First-principles data

[r²SCAN+rVV10] tetragonal rubidium sodium magnesium phosphide (RbNaMg₂P₂) (P4mm): computed band gap E_g = 1.7 eV
[HSE] tetragonal manganese oxide (Mn₃O₄) (I4₁/a): computed band gap E_g = 2.9 eV
[HSE] trigonal Y₂CmN₃ (P-3m1): computed band gap E_g = 0.0 eV
[HSE] Ag3UCl8 (C222): computed band gap E_g = 2.4 eV